DFT results

compound, symmetry, case, method, change of the net moment by a vacancy [μB]
YAg3Te3, R-3, neutral Ag vacancy, r2SCAN+rVV10, 0.00
SnGeO4, I4_1md, neutral O vacancy, DFT (r2SCAN), 0.00
HfTi2N4, Pnma, neutral N vacancy, DFT (r2SCAN), 0.00
Li2SrSiS4, I-42m, neutral S vacancy, DFT (r2SCAN), 0.00